Computed values

PBE0-D3(BJ)/SMD//B3LYP-D4 with no outer waters run on aqueous conversion of [Cd(C2H4NO2)(OH)(H2O)4] (octahedral, singlet, ligand bound by 1 amine N) to [Cd(C2H4NO2)(OH)(H2O)] (tetrahedral, singlet, ligand bound by 1 amine N and 1 carboxyl O), balanced by liquid water; ligand, in any protonation state: glycinate (remark: not checked against measurements) finished: standard ΔG at 25 °C = -31.3 kJ mol⁻¹
LC-ωPBE-D3(BJ)/SMD//B3LYP-D4 with no outer waters run on aqueous conversion of [Cr(C2H8NO)(OH)(H2O)4]³⁺ (octahedral, quartet, ligand bound by 1 alcohol OH, protonated at amine N and coordinated alcohol O) to [Cr(C2H7NO)(H2O)4]³⁺ (octahedral, quartet, ligand bound by 1 alcohol OH and 1 amine N, protonated at coordinated alcohol O), balanced by liquid water; ligand, in any protonation state: ethanolamine (remark: not checked against measurements) finished: standard ΔG at 25 °C = -3.8 kJ mol⁻¹
PBE0-D3(BJ)/SMD//B3LYP-D4 with no outer waters run on the aqueous conversion of [Hf(C2H3O2)2(OH)3(H2O)]⁻ (pentagonal bipyramidal, singlet, ligand bound by 3 carboxyl O) to [Hf(C2H3O2)2(OH)3]⁻ (pentagonal bipyramidal, singlet, ligand bound by 4 carboxyl O), balanced by liquid water; ligand, in any protonation state: acetate (remark: not checked against measurements) finished: standard ΔG at 25 °C = -8.2 kJ mol⁻¹
ωB97M-V/SMD//B3LYP-D4 with no outer waters run on aqueous conversion of [Ce(C2O4)2(OH)(H2O)2]²⁻ (distorted capped trigonal prismatic, doublet, ligand bound by 4 carboxyl O) to [Ce(C2O4)2(OH)]²⁻ (trigonal bipyramidal, doublet, ligand bound by 4 carboxyl O), balanced by liquid water; ligand, in any protonation state: oxalate (remark: not checked against measurements) finished: standard ΔG at 25 °C = -2.6 kJ mol⁻¹
ωB97M-V/SMD//B3LYP-D4 with 12 explicit outer waters and a learned potential's vibrations run on the aqueous conversion of [Bi(C5H7O2)(OH)(H2O)2]⁺ (square pyramidal, singlet, ligand bound by 2 carbonyl O) to [Bi(C5H7O2)(OH)(H2O)3]⁺ (pentagonal pyramidal, singlet, ligand bound by 2 carbonyl O), balanced by liquid water; ligand, in any protonation state: acetylacetonate (remark: not checked against measurements; unsure by about 10 kJ/mol) finished: standard ΔG at 25 °C = 15.0 kJ mol⁻¹
r²SCAN-D4/SMD//B3LYP-D4 with no outer waters run on aqueous conversion of [Ca(HSO4)(H2O)7]⁺ (square antiprismatic, singlet, ligand bound by 1 sulfuryl O, protonated at sulfuryl O) to [Ca(HSO4)(H2O)6]⁺ (dodecahedral, singlet, ligand bound by 2 sulfuryl O, protonated at sulfuryl O), balanced by liquid water; ligand, in any protonation state: sulfate (remark: not checked against measurements) finished: standard ΔG at 25 °C = 3.3 kJ mol⁻¹
ωB97M-V/SMD//B3LYP-D4 with no outer waters run on the aqueous conversion of [MoO3(HPO4)]²⁻ (tetrahedral, singlet, ligand bound by 1 phosphoryl O, protonated at phosphoryl O) to [MoO3(HPO4)(H2O)]²⁻ (octahedral, singlet, ligand bound by 2 phosphoryl O, protonated at phosphoryl O), balanced by liquid water; ligand, in any protonation state: phosphate (remark: not checked against measurements) finished: standard ΔG at 25 °C = 17.8 kJ mol⁻¹
ωB97M-V/SMD//B3LYP-D4 with no outer waters run on aqueous conversion of [Cd(C4H5O6)(H2O)6]⁺ (capped trigonal prismatic, singlet, ligand bound by 1 carboxyl O, protonated at alcohol O ×2 and carboxyl O) to [Cd(C4H5O6)(H2O)4]⁺ (octahedral, singlet, ligand bound by 2 carboxyl O, protonated at alcohol O ×2 and carboxyl O), balanced by liquid water; ligand, in any protonation state: L-tartrate (remark: not checked against measurements) finished: standard ΔG at 25 °C = -14.5 kJ mol⁻¹
ωB97M-V/SMD//B3LYP-D4 with no outer waters run on aqueous conversion of [TiCl3(OH)(H2O)2]⁻ (octahedral, doublet) to [TiCl3(OH)(H2O)]⁻ (trigonal bipyramidal, doublet), balanced with H2O(l) (remark: not checked against measurements) finished: standard ΔG at 25 °C = 14.0 kJ mol⁻¹
ωB97M-V/SMD//B3LYP-D4 with no outer waters run on aqueous conversion of [Hg(C2O4)2(H2O)2]²⁻ (distorted square pyramidal, singlet, ligand bound by 3 carboxyl O) to [Hg(C2O4)2]²⁻ (tetrahedral, singlet, ligand bound by 4 carboxyl O), balanced by liquid water; ligand, in any protonation state: oxalate (remark: not checked against measurements) finished: standard ΔG at 25 °C = -17.6 kJ mol⁻¹
ωB97M-V/SMD//B3LYP-D4 with no outer waters run on aqueous conversion of [Pt(C2H7NO)2]²⁺ (square planar, singlet, ligand bound by 2 alcohol OH and 2 amine N, protonated at coordinated alcohol O ×2) to [Pt(C2H7NO)2(H2O)2]²⁺ (square planar, singlet, ligand bound by 2 amine N, protonated at alcohol O ×2), balanced by liquid water; ligand, in any protonation state: ethanolamine (remark: not checked against measurements) finished: standard ΔG at 25 °C = 23.2 kJ mol⁻¹
r²SCAN-D4/SMD//B3LYP-D4 with no outer waters run on aqueous conversion of [Ge(C2H2O3)(OH)3]⁻ (trigonal bipyramidal, singlet, ligand bound by 1 alcohol O and 1 carboxyl O) to [Ge(C2H3O3)(OH)4]⁻ (trigonal bipyramidal, singlet, ligand bound by 1 carboxyl O, protonated at alcohol O), balanced by liquid water; ligand, in any protonation state: glycolate (remark: not checked against measurements) finished: standard ΔG at 25 °C = 26.0 kJ mol⁻¹
r²SCAN-D4/SMD//B3LYP-D4 with no outer waters run on aqueous conversion of [TiF4(OH)(H2O)]²⁻ (octahedral, doublet) to [TiF4(OH)]²⁻ (trigonal bipyramidal, doublet), balanced with H2O(l) (remark: not checked against measurements) finished: standard ΔG at 25 °C = -0.6 kJ mol⁻¹
r²SCAN-D4/SMD//B3LYP-D4 with no outer waters run on the aqueous conversion of [Ti(C2H3O3)(OH)(H2O)4]²⁺ (octahedral, singlet, ligand bound by 1 alcohol O, protonated at carboxyl O) to [TiO(C2H4O3)(H2O)4]²⁺ (octahedral, singlet, ligand bound by 1 carboxyl O, protonated at alcohol O and carboxyl O), balanced by liquid water; ligand, in any protonation state: glycolate (remark: not checked against measurements) finished: standard ΔG at 25 °C = 24.0 kJ mol⁻¹
ωB97M-V/SMD//B3LYP-D4 with 12 explicit outer waters and a learned potential's vibrations run on aqueous conversion of [CrO3(C2H4O2)] (tetrahedral, singlet, ligand bound by 1 carboxyl O, protonated at carboxyl O) to [CrO3(C2H4O2)(H2O)] (trigonal bipyramidal, singlet, ligand bound by 1 carboxyl O, protonated at carboxyl O), balanced by liquid water; ligand, in any protonation state: acetate (remark: not checked against measurements; unsure by about 10 kJ/mol; a species may have a lower form) finished: standard ΔG at 25 °C = 15.0 kJ mol⁻¹
r²SCAN-D4/SMD//B3LYP-D4 with no outer waters run on aqueous conversion of [Te(HO2)2(OH)2(H2O)] (distorted square pyramidal, singlet, ligand bound by 2 O, protonated at O ×2) to [Te(HO2)2(OH)2] (seesaw, singlet, ligand bound by 2 O, protonated at O ×2), balanced by liquid water; ligand, in any protonation state: peroxide (remark: not checked against measurements) finished: standard ΔG at 25 °C = -3.7 kJ mol⁻¹